According to DFT-HSE06, AgGaS₂ (silver gallium sulfide) (#156) has a computed smallest direct gap of 2.123 eV and a hole mass (harmonic mean over directions) of 0.527 m_e. When AgGaS2 (chalcopyrite, I-42d) is measured, the band gap is 2.73 eV (300 K).

At the vdW-DF3-opt1 level, Ga₄AlBAs₄Sb₂ (#8) shows a computed smallest direct gap of 0.248 eV.